[r²SCAN] orthorhombic CaRhSn₂ [No. 63]: elastic constant (C11) = 141 GPa, elastic constant (C12) = 44.1 GPa, elastic constant (C13) = 82.7 GPa, elastic constant (C22) = 111 GPa, elastic constant (C23) = 41.7 GPa, elastic constant (C33) = 107 GPa
[r²SCAN] Pd3Au2Sb2 [C2/m]: elastic constant (C44) = 10.8 GPa, elastic constant (C55) = 7.9 GPa, elastic constant (C66) = 25.5 GPa, elastic constant (C15) = -6.9 GPa, elastic constant (C25) = 3.8 GPa, elastic constant (C35) = 10.4 GPa
[r²SCAN] Y2CuPdO6 [P21/c] (remark: elastically unstable): elastic constant (C44) = 92.9 GPa, elastic constant (C55) = 63.8 GPa, elastic constant (C66) = -9.1 GPa, elastic constant (C15) = -7.6 GPa, elastic constant (C25) = 1.9 GPa, elastic constant (C35) = 1.8 GPa
[r2SCAN+rVV10] monoclinic C₆H₆Li₂O₆ [No. 12]: elastic constant (C11) = 78.4 GPa, elastic constant (C12) = 19.0 GPa, elastic constant (C13) = 43.5 GPa, elastic constant (C22) = 45.1 GPa, elastic constant (C23) = 11.9 GPa, elastic constant (C33) = 129 GPa
[r²SCAN] tetragonal Ag₄CaY₃ [No. 123]: elastic constant (C11) = 101 GPa, elastic constant (C12) = 40.3 GPa, elastic constant (C13) = 48.9 GPa, elastic constant (C33) = 90.9 GPa, elastic constant (C44) = 30.2 GPa, elastic constant (C66) = 22.8 GPa
[r²SCAN] HfZrTiPd4P4 [Pm]: elastic constant (C11) = 206 GPa, elastic constant (C12) = 116 GPa, elastic constant (C13) = 103 GPa, elastic constant (C22) = 227 GPa, elastic constant (C23) = 118 GPa, elastic constant (C33) = 284 GPa
[r2SCAN+U] monoclinic Nb₂O₆Ti [No. 5]: elastic constant (C11) = 351 GPa, elastic constant (C12) = 141 GPa, elastic constant (C13) = 174 GPa, elastic constant (C22) = 266 GPa, elastic constant (C23) = 167 GPa, elastic constant (C33) = 300 GPa
[r2SCAN+rVV10] monoclinic C₁₄H₁₄AgN₅O₃ [No. 13] (remark: elastically unstable): elastic constant (C46) = -0.6 GPa
[r²SCAN] La2Al2Si [Cmcm]: elastic constant (C11) = 119 GPa, elastic constant (C12) = 31.5 GPa, elastic constant (C13) = 45.7 GPa, elastic constant (C22) = 145 GPa, elastic constant (C23) = 41.4 GPa, elastic constant (C33) = 115 GPa
[r2SCAN+U] clinopyroxene CaGe₂NiO₆: elastic constant (C44) = 59.1 GPa, elastic constant (C55) = 41.6 GPa, elastic constant (C66) = 62.1 GPa, elastic constant (C15) = 18.0 GPa, elastic constant (C25) = 8.2 GPa, elastic constant (C35) = 8.8 GPa
[r²SCAN] orthorhombic NbPtRuTa [No. 47]: elastic constant (C11) = 419 GPa, elastic constant (C12) = 201 GPa, elastic constant (C13) = 193 GPa, elastic constant (C22) = 322 GPa, elastic constant (C23) = 237 GPa, elastic constant (C33) = 323 GPa
[r²SCAN] NaCl-type DySe: elastic constant (C11) = 222 GPa, elastic constant (C12) = 23.3 GPa, elastic constant (C44) = 14.9 GPa
[r2SCAN+U] monoclinic CaCe₂K₃O₆ [No. 12]: elastic constant (C11) = 166 GPa, elastic constant (C12) = 59.6 GPa, elastic constant (C13) = 35.0 GPa, elastic constant (C22) = 166 GPa, elastic constant (C23) = 35.3 GPa, elastic constant (C33) = 118 GPa
[r²SCAN] Ni4Si [I4/m]: elastic constant (C16) = -54.0 GPa
[r²SCAN] monoclinic Nb₂V₂W₃ [No. 12]: elastic constant (C44) = 43.7 GPa, elastic constant (C55) = 65.8 GPa, elastic constant (C66) = 55.6 GPa, elastic constant (C15) = -19.9 GPa, elastic constant (C25) = -1.3 GPa, elastic constant (C35) = 28.4 GPa
[r²SCAN] monoclinic AgFeY₃ [No. 11]: elastic constant (C11) = 89.1 GPa, elastic constant (C12) = 37.5 GPa, elastic constant (C13) = 43.4 GPa, elastic constant (C22) = 81.9 GPa, elastic constant (C23) = 45.9 GPa, elastic constant (C33) = 84.8 GPa
[r2SCAN+rVV10] monoclinic C₂H₉BKN [No. 14]: elastic constant (C44) = 4.9 GPa, elastic constant (C55) = 6.7 GPa, elastic constant (C66) = 5.7 GPa, elastic constant (C15) = 2.7 GPa, elastic constant (C25) = 0.2 GPa, elastic constant (C35) = -0.2 GPa
[r²SCAN] trigonal BiO₆WY [No. 163]: elastic constant (C11) = 271 GPa, elastic constant (C12) = 135 GPa, elastic constant (C13) = 91.8 GPa, elastic constant (C33) = 130 GPa, elastic constant (C44) = 70.3 GPa, elastic constant (C15) = 12.8 GPa
[r²SCAN] monoclinic NbSe₄Ta₂ [No. 12]: elastic constant (C46) = 11.4 GPa
[r²SCAN] monoclinic Ag₃F₇Ge [No. 8]: elastic constant (C44) = 7.5 GPa, elastic constant (C55) = 17.3 GPa, elastic constant (C66) = 12.9 GPa, elastic constant (C15) = 8.5 GPa, elastic constant (C25) = -9.2 GPa, elastic constant (C35) = -7.9 GPa
[r²SCAN] orthorhombic Cu₃Ni₂Pt₃ [No. 71]: elastic constant (C44) = 88.2 GPa, elastic constant (C55) = 96.1 GPa, elastic constant (C66) = 88.1 GPa
[r2SCAN+rVV10] orthorhombic Hg₂InKS₄ [No. 23]: elastic constant (C44) = 8.9 GPa, elastic constant (C55) = 13.3 GPa, elastic constant (C66) = 18.3 GPa
[r²SCAN] monoclinic Ca₂In₃Rh₂ [No. 12]: elastic constant (C46) = 0.9 GPa
[r²SCAN] tetragonal Hf₃Rh [No. 123]: elastic constant (C11) = 214 GPa, elastic constant (C12) = 107 GPa, elastic constant (C13) = 102 GPa, elastic constant (C33) = 178 GPa, elastic constant (C44) = 71.3 GPa, elastic constant (C66) = 52.1 GPa
[r2SCAN+rVV10] orthorhombic Ba₅OP₂S [No. 36]: elastic constant (C44) = 13.4 GPa, elastic constant (C55) = 31.6 GPa, elastic constant (C66) = 23.9 GPa
[r2SCAN+rVV10] monoclinic C₈H₅F [No. 4]: elastic constant (C46) = -1.0 GPa
[r²SCAN] hexagonal AlGeN₂Ti₄ [No. 187]: elastic constant (C11) = 314 GPa, elastic constant (C12) = 86.9 GPa, elastic constant (C13) = 113 GPa, elastic constant (C33) = 320 GPa, elastic constant (C44) = 136 GPa
[r2SCAN+rVV10] monoclinic Br₂Cu [No. 12]: elastic constant (C44) = 5.7 GPa, elastic constant (C55) = 6.8 GPa, elastic constant (C66) = 11.6 GPa, elastic constant (C15) = 2.0 GPa, elastic constant (C25) = -0.8 GPa, elastic constant (C35) = 1.2 GPa
[r²SCAN] rhombohedral CuHO₄P [No. 148]: elastic constant (C11) = 101 GPa, elastic constant (C12) = 31.2 GPa, elastic constant (C13) = 25.3 GPa, elastic constant (C33) = 54.0 GPa, elastic constant (C44) = 32.2 GPa, elastic constant (C14) = 5.5 GPa
[r²SCAN] orthorhombic InSr [No. 43]: elastic constant (C44) = 11.2 GPa, elastic constant (C55) = 30.6 GPa, elastic constant (C66) = 25.1 GPa
[r²SCAN] monoclinic Ca₂GeRh₂ [No. 15]: elastic constant (C44) = 30.3 GPa, elastic constant (C55) = 38.4 GPa, elastic constant (C66) = 39.3 GPa, elastic constant (C15) = -20.0 GPa, elastic constant (C25) = 0.8 GPa, elastic constant (C35) = -8.0 GPa
[r²SCAN] orthorhombic AgC₄F₂N₄P [No. 57]: elastic constant (C11) = 9.3 GPa, elastic constant (C12) = 7.4 GPa, elastic constant (C13) = 12.0 GPa, elastic constant (C22) = 22.9 GPa, elastic constant (C23) = 14.3 GPa, elastic constant (C33) = 23.4 GPa